First-principles data

We ran harmonic transition-state theory on rev-vdW-DF2 on the reaction Si2H6* → SiH3SiH2* + H* on Ni/Si-terminated NiSi(111) precovered with 2.6 PF3 per nm² (1.16 nm² cell) (remark: this method missed its lab check on clean surfaces' barriers; the layer rearranges into a higher form than its reference, and a lower one may exist; any barrier to entering the layer is left out) and found that its log10 of the reactive sticking coefficient at 300 °C, neglecting site blocking by the layer is -3.4.
We ran harmonic transition-state theory on rev-vdW-DF2 on the reaction N2H4* → 2 NH2* on Mo(321) precovered with 7.2 Cl per nm² (1.11 nm² cell) (remark: this method missed its lab check on clean surfaces' barriers; any barrier to entering the layer is left out) and found that its log10 of the reactive sticking coefficient at 300 °C, neglecting site blocking by the layer is 0.0.
We ran harmonic transition-state theory on RPBE//rev-vdW-DF2 on the reaction CH3CH2I* → C2H5* + I* on Ru(0001) precovered with 4.9 I per nm² (1.02 nm² cell) (remark: any barrier to entering the layer is left out; further bonds break past the saddle) and found that its log10 of the reactive sticking coefficient at 300 °C, neglecting site blocking by the layer is -12.7.
We ran harmonic transition-state theory on r2SCAN+rVV10//rev-vdW-DF2 on the reaction Rh(EtCp)(cod)* → Rh(EtCp)* + cod* on Rh(211) (cod: 1,5-cyclooctadiene) (remark: the same calculation in rev-vdW-DF2 missed its lab check on barriers; the barrier may be far too high, as the path may not begin at the reactant's lowest pose; DFT didn't follow the whole path; the slab's lower magnetic state isn't used) and found that its log10 γ at 300 °C, γ = reaction probability per gas-surface collision is 0.0.
When the elementary step Al(CH3)2Cl* → Al(CH3)Cl* + CH3* on RhAl(110) (Al/Rh termination) precovered with 11.9 F per nm² (1.01 nm² cell) is calculated with harmonic transition-state theory on rev-vdW-DF2 (remark: this method missed its lab check on clean surfaces' barriers; the layer has a lower arrangement that the search missed; the saddle has no imaginary mode on a rigid slab; the surface itself rearranges; the layer rearranges into a higher form than its reference, and a lower one may exist; may include a further rebuilding of the surface; any barrier to entering the layer is left out; may be too fast, as any rise to the separated fragments isn't counted), the log10 of the reactive sticking coefficient at 300 °C, neglecting site blocking by the layer is 0.0.
When the reaction Ni(acac)2* → Ni(acac)* + acac* on Al/Ni-terminated NiAl(110) precovered with 7.3 CH3 per nm² (1.64 nm² cell, acac: acetylacetonate) is calculated with harmonic transition-state theory on RPBE//rev-vdW-DF2 (remark: the layer rearranges into a higher form than its reference, and a lower one may exist; getting through the layer probably has a higher barrier; DFT didn't follow the whole path; may be too fast, as any rise to the separated fragments isn't counted), the log10 of the reactive sticking coefficient at 300 °C, neglecting site blocking by the layer is -28.2.
When the reaction Ni(CH2CHCH2)(Cp)* → Ni(CH2CHCH2)* + (Cp)* on Ni-terminated δ-Ni2Si(100) (axes b < a < c) precovered with 2.9 N(CH3)2 per nm² (1.05 nm² cell) is calculated with harmonic transition-state theory on RPBE//rev-vdW-DF2 (remark: the barrier may be too high, as the path starts above the reactants' lowest state; the layer rearranges into a higher form than its reference, and a lower one may exist; may be too fast, as any rise to the separated fragments isn't counted), the log10 of the reactive sticking coefficient at 300 °C, neglecting site blocking by the layer is -27.8.
We ran harmonic transition-state theory on r2SCAN+rVV10//rev-vdW-DF2 on the reaction Ir(EtCp)(chd)* → Ir(chd)* + (EtCp)* on Ir(111) precovered with 5.0 O per nm² (1.61 nm² cell, chd: 1,3-cyclohexadiene) (remark: the same calculation in rev-vdW-DF2 missed its lab check on clean surfaces' barriers; any barrier to entering the layer is left out; DFT didn't follow the whole path; may be too fast, as any rise to the separated fragments isn't counted) and found that its log10 of the reactive sticking coefficient at 300 °C, neglecting site blocking by the layer is 0.0.